DFT results

[r2SCAN+rVV10] TlPb2Se3 in Immm, (103) facet: surface formation energy = 0.4 J/m²